Simulation summary

With optB88-vdW, we obtain for the point defect Cr<sub>Co</sub> in TaCo<sub>2</sub> (Fd-3m, cubic) (on 1 of 16 sublattice sites) (remark: doubtful: it includes the strain energy of another functional's geometry) an energy of substitution of 0.17 eV.
With GGA-PBEsol, we obtain for the point defect Ge<sub>Si</sub> (site 3 of 3) in Ca<sub>2</sub>PtPd<sub>3</sub>Si<sub>4</sub> (C222, orthorhombic) (on 1 of 12 sublattice sites) an energy of substitution of 0.29 eV.
With GGA-PBEsol, we obtain for Sn_In in Al2GaInSb4 (P-42m) (sublattice concentration 1/6) (remark: doubtful) an energy of substitution of 0.14 eV.
With r²SCAN, we obtain for the point defect Pb<sub>Ge</sub> (next to 1 Ge and 4 Rh) in Y<sub>2</sub>IrRh<sub>3</sub>Ge<sub>4</sub> (C222, orthorhombic) (on 1 of 12 sublattice sites) an energy of substitution of 1.94 eV.